DFT results

| Compound | Space group | System | Theory | Remark | Result |
|---|---|---|---|---|---|
| Al3Ti | I4/mmm, No. 139 | vacancy–oxygen defect pair (V_Al–O_i), vacancy on the 2b Al site, in a hole beside the vacant site, D022 structure | DFT (PBEsol) | not checked against measurements | formation energy relative to the most stable O site in the extreme Al-rich limit, where a native defect has zero formation energy 1.74 eV; formation energy relative to the most stable O site in the extreme Ti-rich limit, where a native defect has zero formation energy 0.77 eV; formation energy relative to the most stable O site, at the midpoint of the chemical potential range 1.08 eV |
| TiSi2 | Cmcm, No. 63 | interstitial oxygen (O_i) | DFT (r2SCAN) | not checked against measurements | formation energy relative to the most stable O site in the extreme Ti-rich limit, where a native defect has zero formation energy 1.07 eV; formation energy relative to the most stable O site in the extreme Si-rich limit, where a native defect has zero formation energy 1.02 eV; formation energy relative to the most stable O site, at the midpoint of the chemical potential range 0.46 eV |